Simulation summary

Crystal, Case, Method, Remark, Result
bare Ru(0001), "ordered monolayer of the carboxylic acid C13H23F3O2 (R-COOH → RCOO* + ½ H2, R = 12,12,12-trifluorododecyl), 4.54 molecules per nm², 2 per cell", optB88-vdW on rev-vdW-DF2 geometries, not checked against measurements, "reaction energy per molecule (from the uncoated surface and the gas, negative if favourable) -2.87 eV"
Mo(110) (clean surface), "ordered monolayer of the thiol C2H6S (R-SH → RS* + ½ H2, R = ethyl), surface density 3.58 molecules per nm², 1 in each cell", rev-vdW-DF2, not checked against measurements, "reaction energy per molecule (from the uncoated surface and the gas, negative if favourable) -2.64 eV; reaction energy per area (from the uncoated surface and the gas, negative if favourable) -9.4 eV/nm²; work function of the uncoated surface 4.84 eV"
adsorbate-free monoclinic HfO2(-111) surface, "ordered monolayer of the thiol C12H26S (R-SH → RS* + H*, R = dodecyl, H* on a surface anion), surface density 2.29 molecules per nm², 1 in each cell", optB88-vdW on rev-vdW-DF2 geometries, not checked against measurements, "reaction energy per molecule (from the uncoated surface and the gas, negative if favourable) -2.89 eV"
Cu(111) (clean surface), "ordered monolayer of the alcohol C8H18O (R-OH → RO* + ½ H2, R = octyl), surface density 4.55 molecules per nm², 1 in each cell", BEEF-vdW on rev-vdW-DF2 geometries, not checked against measurements, "reaction energy per molecule (from the uncoated surface and the gas, negative if favourable) -0.36 eV; work function of the uncoated surface 4.98 eV"
Co(0001) (clean surface), "ordered monolayer of the phosphonic acid C8H19O3P (R-PO(OH)2 → RPO3* + H2, R = octyl), surface density 4.76 molecules per nm², 1 in each cell", optB88-vdW on rev-vdW-DF2 geometries, not checked against measurements, "reaction energy per molecule (from the uncoated surface and the gas, negative if favourable) -2.45 eV"
W(110) (clean surface), "ordered monolayer of the amine C12H27N (R-NH2 → RNH2*, R = dodecyl), surface density 3.54 molecules per nm², 1 in each cell", rev-vdW-DF2, not checked against measurements, "reaction energy per molecule (from the uncoated surface and the gas, negative if favourable) -2.17 eV; reaction energy per area (from the uncoated surface and the gas, negative if favourable) -7.7 eV/nm²; work function of the uncoated surface 5.07 eV"
bare rutile TiO2(110), "ordered monolayer of the phosphonic acid C12H27O3P (R-PO(OH)2 → RPO3H* + H*, R = dodecyl, H* on a surface anion), 2.61 molecules per nm², 1 per cell", r²SCAN+rVV10 on rev-vdW-DF2 geometries, not checked against measurements; sensitive to the slab's thickness, "reaction energy per molecule (from the uncoated surface and the gas, negative if favourable) -3.78 eV"
clean TiN(100) surface, "ordered monolayer of the carboxylic acid C11H5F17O2 (R-COOH → RCOO* + ½ H2, R = 1H,1H,2H,2H-perfluorodecyl), surface density 2.8 molecules per nm², 1 in each cell", optB88-vdW on rev-vdW-DF2 geometries, not checked against measurements, "reaction energy per molecule (from the uncoated surface and the gas, negative if favourable) -3.44 eV"
bare Cu2O(111), "ordered monolayer of the amine C4H11N (R-NH2 → RNH2*, R = butyl), 4.84 molecules per nm², 3 per cell", rev-vdW-DF2, not checked against measurements; a non-stoichiometric surface may be more stable; not every molecule is bonded to the surface; includes a rearrangement of the surface, "reaction energy per molecule (from the uncoated surface and the gas, negative if favourable) -1.54 eV; reaction energy per area (from the uncoated surface and the gas, negative if favourable) -7.5 eV/nm²"
hydroxylated α-Al2O3(0001) (15.3 bridging OH/nm²), "ordered monolayer of the aminosilane C12H29NSi (O-H* + R-SiMe2(NMe2) → O-SiMe2R* + HNMe2, R = octyl), surface density 2.56 molecules per nm², 2 in each cell", r²SCAN+rVV10 on rev-vdW-DF2 geometries, not checked against measurements, "reaction energy per molecule (from the uncoated surface and the gas, negative if favourable) -0.84 eV"
adsorbate-free monoclinic ZrO2(-111) surface, "ordered monolayer of the phosphonic acid C8H19O3P (R-PO(OH)2 → RPO3H* + H*, R = octyl, H* on a surface anion), surface density 4.51 molecules per nm², 2 in each cell", BEEF-vdW on rev-vdW-DF2 geometries, "not checked against measurements; a proton has passed between the heads, so the equation gives their average form", "reaction energy per molecule (from the uncoated surface and the gas, negative if favourable) -2.35 eV"